r²SCAN+U+rVV10 gives LiTlVI6 in C2 a magnetic moment of 0.00 Bohr magnetons per atom. r²SCAN+rVV10 shifted to the HSE06 gap predicts that NbS2ICl in P-1 has an index of refraction at 589 nm for light polarized 11° from the c-axis of 2.53, a refractive index for 589 nm light polarised at an angle of 39° to the a-axis of 2.70 and a n(589 nm) at 9° from the b axis of 2.85. r²SCAN predicts that SrRh2Si2 in Fddd has a plasma energy of 2.56 eV, an rms electron group velocity at EF of 3.87 ×10⁵ m/s, a product of electrical resistivity ρ and carrier mean free path λ of 32.6 ×10⁻¹⁶ Ω m², a minimum plasma frequency of 1.45 eV, a largest principal plasma frequency of 3.51 eV and a ρλ along the most favorable axis of 18.2 ×10⁻¹⁶ Ω m². r²SCAN+rVV10 gives Ba3InN in C2/m an average Bader charge of Ba of 1.15 e, an average Bader charge of In of -1.66 e and an average Bader charge of N of -1.78 e. r²SCAN+rVV10 gives Hg3Te2Se in Imm2 a shear modulus μ of 13.0 GPa, a Young's modulus (Y) of 35.5 GPa, a Poisson ratio (ν) of 0.37, a calculated density of 7.91 g/cm3, a hydrostatic bulk modulus of 46.0 GPa and a universal elastic anisotropy (AU) of 1.4. r²SCAN+rVV10 predicts that Na2AuBi in Cmcm has an electron density-of-states effective mass of 0.59 mₑ, a 300 K effective density of conduction-band states NC of 1.1e+19 cm⁻³, an energy separation to the next conduction band of 0.05 eV, a hole effective mass mp* of 0.24 mₑ, a density-of-states mass md* for holes of 1.4 mₑ and an effective density of states in the valence band at 300 K of 4.1e+19 cm⁻³. r²SCAN predicts that La2Rh3IrSb4 in P-4m2 has an average Bader charge of La of 1.59 e, an average Bader charge of Rh of -0.85 e, an average Bader charge of Ir of -1.04 e and an average Bader charge of Sb of 0.10 e. r²SCAN+rVV10 gives NiFeTe in P-3m1 a shear modulus μ of 27.3 GPa, a Young's modulus (Y) of 70.2 GPa, a Poisson ratio (ν) of 0.29, a calculated density of 7.54 g/cm3, a hydrostatic bulk modulus of 43.7 GPa and a universal elastic anisotropy (AU) of 3.1. r²SCAN+rVV10 predicts that C18H12CrN3O2 in P-1 has an average Bader volume of N of 15.5 Å^3, an average Bader volume of H of 6.4 Å^3, an average Bader volume of Cr of 8.2 Å^3, an average Bader volume of C of 10.0 Å^3 and an average Bader volume of O of 15.1 Å^3. r²SCAN predicts that Ca2Pt2Zn3 in C2/m has a N(EF) including spin-orbit coupling of 0.46 per eV per atom and a cohesive energy with SOC of 3.41 eV atom⁻¹. r²SCAN + SOC predicts that CoPt9Zn2 in P4/mmm has an anisotropy constant K of 1.52 MJ/m³ and a magnetocrystalline anisotropy energy of 1.7 meV per magnetic atom. r²SCAN predicts that Sc5Cu2Sb in I4/mcm has a Sc–Cu nearest-neighbor distance of 2.71 Å and a Sc–Sb nearest-neighbor distance of 3.00 Å. r²SCAN predicts that Sc3Ru3Ge2As in P-62m has an abs(CQ) for Ru of 91.6 MHz, a Ru NQR frequency ν_NQR (highest line) of 26.0 MHz, an electric field gradient Vzz at Ge of 3.21 ×10²¹ V/m², an asymmetry parameter η of the Ge EFG tensor of 0.00, an abs(CQ) for Ge of 15.2 MHz and a Ge NQR frequency ν_NQR (highest line) of 2.53 MHz. r²SCAN+rVV10 gives C3H5LiO4 in P21/c a conduction-band effective mass of 7.90 mₑ. r²SCAN+rVV10 predicts that NaAtBr2 in R-3m has a conduction-band effective mass of 0.43 mₑ. r²SCAN+rVV10 gives EuHgGeSe4 in Ama2 a rate of change of the band gap with pressure of -8.7 meV/GPa, a calculated band-gap deformation potential dE_g/d ln V of 0.32 eV, a calculated volume deformation potential of the minimum direct band gap of 0.38 eV, a logarithmic volume derivative of the magnetic moment of 0.04 and a hydrostatic bulk modulus of 36.7 GPa. r²SCAN+U gives SrFeCr2O8 in C2/m an elastic constant C44 of 20.1 GPa, an elastic constant C55 of 27.0 GPa, an elastic constant C66 of 27.9 GPa, an elastic constant C15 of 15.3 GPa, an elastic constant C25 of -11.8 GPa and an elastic constant C35 of 1.0 GPa. HSE06 predicts that AgCuIrF6 in P42nm has a calculated band gap of 1.26 eV. r²SCAN predicts that K2Ag2Au in Immm has an ε1 at 633 nm of -5.8 and an imaginary part of the relative permittivity at 633 nm of 6.7. HSE06 predicts that KNaHgTe2 in I-4m2 has a calculated Eg (direct) of 0.89 eV, a calculated band gap including spin-orbit coupling of 0.74 eV and a calculated direct band gap with SOC of 0.74 eV. HSE06 predicts that Ba4HfRu3O12 in R-3m has a calculated band gap of 1.35 eV. r²SCAN gives Mg2Ir3Si in Cmmm an elastic constant C44 of 129 GPa, an elastic constant C55 of 109 GPa and an elastic constant C66 of 93.1 GPa. r²SCAN gives YNiPt in Imma an elastic constant C44 of 70.4 GPa, an elastic constant C55 of 78.7 GPa and an elastic constant C66 of 55.3 GPa. HSE06 gives Ce2TiPdAs2O2 in P-4m2 a calculated Eg (direct) of 0.64 eV.